First-principles data

According to SevenNet-l3i5 (machine-learned potential), CrGe2S3 [Immm] (+1.2% uniaxial strain along [001]) (remark: doubtful: it relaxed to a cell whose proportions differ from the given one's by over 8%) has an elastic strain energy of 0.230 meV/atom and a stress along the uniaxial loading direction (positive for tension) of 0.332 GPa. According to SevenNet-0 (machine-learned potential), Mg₂Cd₂Zn₃O₇ [R3m, #160] ((0001)-plane biaxial strain: -2.4%) has an elastic strain energy of 9.045 meV/atom and a direction-averaged in-plane stress σip (positive for tension) of -4.530 GPa. At the BKS (force field) level, stishovite (SiO₂) [P4₂/mnm, #136] (sheared by +2.4% between the [001] and [100] axes) shows an elastic strain energy of 3.774 meV/atom and a τ_shear of 6.598 GPa. At the PBE level, ScAlN₂ [R3̄m, #166] ((101̄0)-plane biaxial strain: +0.5%) (remark: doubtful: it includes the strain energy of another functional's geometry) shows an elastic strain energy of -2.144 meV/atom.